DFT results

At the r2SCAN+rVV10 level, P21/c ZrO2 with 3.12% of the cations replaced by Ge and 3.12% by Ce (stress-free, one quasi-random Zr30GeCeO64 cell) (remark: not checked against measurements) shows a bulk modulus (Voigt–Reuss–Hill average) of 203 GPa and a Hill shear modulus, G_H of 80 GPa.